When CuIn4AlO8 [F-43m] is calculated with r2SCAN, the electronic DOS in a window of about ±0.4 eV centered on the Fermi energy is 0.385 states/eV per atom and the maximum site-projected spin moment is 0.184 μ_B.

When RhMnNi$_2$Se$_8$ [No. 12] (under 4 GPa pressure) is calculated with PBEsol (remark: not the ground state), the electronic DOS in a window of about ±0.4 eV centered on the Fermi energy is 0.442 states/eV per atom, the spin polarization around the Fermi energy is -5.78 % and the maximum site-projected spin moment is 3.186 μ_B.

We ran PBEsol on Fe$_2$Co$_4$AlGa [No. 129] and found that its electronic DOS in a window of about ±0.4 eV centered on the Fermi energy is 0.503 states/eV per atom, its spin polarization around the Fermi energy is -13.16 % and its maximum site-projected spin moment is 2.725 μ_B.

We ran r²SCAN+D3(BJ) on Nb2Mo3Se10 [Cm] (-1.2% biaxial strain in the (001) plane) and found that its electronic DOS in a window of about ±0.4 eV centered on the Fermi energy is 0.281 states/eV per atom, its E$_{strain}$ is 2.308 meV atom⁻¹ and its mean in-plane stress σ$_∥$ (positive = tensile) is -1.532 GPa.